DFT results

α-cristobalite SiO2(101) with 4.9 single silanols per nm², band of the torsion of CH3 bonded to C (mixed with the skeletal bend at N bonded to two C and Hf; 2 modes per cell) at the reacting site after the step O-H* + Hf(NEt2)4 → O-Hf(NEt2)3* + HNEt2, 1.6 nm² cell / r2SCAN+rVV10 (remark: such values missed their lab check in r2SCAN+rVV10; the product may have lower forms; less sure, as it couples to atoms that were held) / harmonic wavenumber of the band's lowest mode 306 cm-1 / harmonic wavenumber of the band's highest mode 337 cm-1
hydroxylated m-HfO2(001) with 7.6 bridging OH/nm², band of the bend of OH bonded to two Hf (the 2nd highest in wavenumber of 3 such; 3 modes per cell) at the reacting site after the step O-H* + O-MoO2Cl* → (O)2MoO2* + HCl (earlier: MoO2Cl2 binds at O-H and loses Cl as HCl), 1.1 nm² cell / r2SCAN+rVV10 (remark: such values missed their lab check in r2SCAN+rVV10; the product may have lower forms) / harmonic wavenumber of the band's lowest mode 749 cm-1 / harmonic wavenumber of the band's highest mode 763 cm-1 / harmonic wavenumber (as seen by a field normal to the surface) 761 cm-1 / harmonic wavenumber (as seen by a field parallel to the surface) 755 cm-1
bare Rh(111), band of the in-plane vibration of H bonded to three Rh (the higher in wavenumber of 2 such; 2 modes per cell) at the reacting site after the step H2 → H* + H* (H2 dissociates at a bond to H), 1.0 nm² cell / r2SCAN+rVV10 (remark: such values missed their lab check in r2SCAN+rVV10; the product may have lower forms) / harmonic wavenumber of the band's lowest mode 820 cm-1 / harmonic wavenumber of the band's highest mode 829 cm-1
H-passivated Si(100)-2×1 surface made up of H–Si–Si–H dimers, band of the Si-H stretch of SiH bonded to three Si (5 modes per cell) at the reacting site before the step Si-H* + Ir(acac)3 → Si-Ir(acac)2* + Hacac, 1.2 nm² cell / r2SCAN+rVV10 / harmonic wavenumber of the band's lowest mode 2151 cm-1 / harmonic wavenumber of the band's highest mode 2162 cm-1 / harmonic wavenumber (as seen by a field normal to the surface) 2162 cm-1 / harmonic wavenumber (as seen by a field parallel to the surface) 2153 cm-1
β-Si3N4(10-10) with 4.5 NH2 and 4.5 NH per nm², band of the N-H stretch of weakly hydrogen-bonded NH bonded to two Si (3 modes per cell) at the reacting site after the step N-H* + HfCl4 → N-HfCl3* + HCl, 1.3 nm² cell / r2SCAN+rVV10 (remark: such values missed their lab check in r2SCAN+rVV10; the product may have lower forms) / harmonic wavenumber of the band's lowest mode 3470 cm-1 / harmonic wavenumber of the band's highest mode 3514 cm-1 / harmonic wavenumber (as seen by a field normal to the surface) 3493 cm-1 / harmonic wavenumber (as seen by a field parallel to the surface) 3486 cm-1
bare amorphous InGaZnO4, band of the rock of CH3 bonded to Ga (mixed with the rock of CH3 bonded to Al; 2 modes per cell) at the reacting site before the step AlMe2* → AlMe* + Me* (earlier: AlMe3 monomer dissociates at its bond to Me), 1.2 nm² cell / r2SCAN+rVV10 (remark: such values missed their lab check in r2SCAN+rVV10; one small patch, and a learned potential made the glass) / harmonic wavenumber of the band's lowest mode 744 cm-1 / harmonic wavenumber of the band's highest mode 757 cm-1
4H-SiC(0001) surface with each topmost Si atom terminated by one OH group, band of the rock of CH3 bonded to N (the higher in wavenumber of 2 such; 3 modes per cell) at the reacting site after the step O-H* + Hf(NMe2)4 → O-Hf(NMe2)3* + HNMe2, 1.0 nm² cell / r2SCAN+rVV10 (remark: an idealized termination; the product may have lower forms) / harmonic wavenumber of the band's lowest mode 1260 cm-1 / harmonic wavenumber of the band's highest mode 1273 cm-1
clean InP(110), band of the antisymmetric deformation of CH3 bonded to N (3 modes per cell) at the reacting site after the step SiMe3(NMe2) → SiMe3* + NMe2*, 1.5 nm² cell / r2SCAN+rVV10 (remark: the product may have lower forms) / harmonic wavenumber of the band's lowest mode 1464 cm-1 / harmonic wavenumber of the band's highest mode 1498 cm-1
bare bixbyite In2O3(111), band of the antisymmetric Mo-O stretch of O bonded to In and Mo (2 modes per cell) at the reacting site after the step MoO2Cl2 → MoO2Cl* + Cl*, 1.8 nm² cell / r2SCAN+rVV10 (remark: such values missed their lab check in r2SCAN+rVV10; other bonds also changed, which the equation doesn't show; noisy force constants; the product may have lower forms) / harmonic wavenumber of the band's lowest mode 872 cm-1 / harmonic wavenumber of the band's highest mode 885 cm-1
clean GaN(10-10), band of the antisymmetric deformation of CH3 bonded to N (mixed with the umbrella of CH3 bonded to N; 17 modes per cell) at the reacting site after the step Hf(NMe2)4 → Hf(NMe2)3* + NMe2*, 1.0 nm² cell / r2SCAN+rVV10 (remark: the product may have lower forms) / harmonic wavenumber of the band's lowest mode 1430 cm-1 / harmonic wavenumber of the band's highest mode 1513 cm-1 / harmonic wavenumber (as seen by a field normal to the surface) 1496 cm-1 / harmonic wavenumber (as seen by a field parallel to the surface) 1468 cm-1
(111) surface of MgO, hydroxylated with 13.1 bridging OH per nm², band of the bend of OH bonded to three Mg (mixed with the bend of OH bonded to Hf and three Mg; the 4th highest in wavenumber of 4 such; 6 modes per cell) at the reacting site after the step O-H* + Hf(NMe2)4 → O-Hf(NMe2)3* + HNMe2, 0.9 nm² cell / r2SCAN+rVV10 (remark: such values missed their lab check in r2SCAN+rVV10; the product may have lower forms; less sure, as it couples to atoms that were held) / harmonic wavenumber of the band's lowest mode 562 cm-1 / harmonic wavenumber of the band's highest mode 656 cm-1 / harmonic wavenumber (as seen by a field normal to the surface) 572 cm-1 / harmonic wavenumber (as seen by a field parallel to the surface) 607 cm-1
adsorbate-free Al(111), band of the antisymmetric Ru-C stretch of C bonded to O and Ru (mixed with the skeletal bend at C bonded to three C and Ru; 2 modes per cell) at the reacting site after the step Ru(dmbd)(CO)3 → Ru(dmbd)(CO)2* + CO* (dmbd = 2,3-dimethylbutadiene), 1.1 nm² cell / r2SCAN+rVV10 (remark: such values missed their lab check in r2SCAN+rVV10; the product may have lower forms) / harmonic wavenumber of the band's lowest mode 489 cm-1 / harmonic wavenumber of the band's highest mode 497 cm-1